Calculated properties

crystal & symmetry & functional & bulk modulus [GPa] \\
\hline
YLuTa$_{2}$O$_{8}$ & P2 & PBE & 88 \\
RuRh$_{3}$ & Pm-3m & PBEsol & 310 \\
Hf$_{2}$SSe$_{2}$Te & P3m1 & PBE+D3(BJ) & 33 \\
La2BC3 & Amm2 & SevenNet-0 (machine-learned potential) & 88 \\
Zr2Br3Cl5 & P1 & PET-MAD-S 1.6+D3(BJ) (machine-learned potential) & 12 \\
Si$_{5}$C$_{7}$ & P1 & GFN1-xTB (tight binding) & 197 \\
WMoN$_{2}$ & Pnnm & PET-OMAD-S (machine-learned potential) & 360 \\
zinc-blende SiGe & F-43m & GFN1-xTB (tight binding) & 76 \\
BaSrCoNiO$_{5}$ & Pmmm & SevenNet-0 (machine-learned potential) & 106 \\
Al$_{3}$BAs$_{4}$ & P-43m & PET-OMat-S (machine-learned potential) & 76 \\
Sc2SiGeO7 & Cm & SevenNet-l3i5 (machine-learned potential) & 147 \\
Cu$_{2}$BiSbS$_{4}$ & Pmn2$_{1}$ & PET-OMAD-S (machine-learned potential) & 57 \\
MoSiC$_{2}$ & P3m1 & PET-OMAD-S (machine-learned potential) & 217 \\
Cd$_{2}$Zn$_{4}$S$_{3}$Te$_{2}$Se & Cm & MACE-MPA-0 (machine-learned potential) & 46 \\
Si$_{5}$C$_{3}$ & P-43m & MEAM (force field) & 150 \\
Rb2CdHgF6 & Fm-3m & SevenNet-0 (machine-learned potential) & 51 \\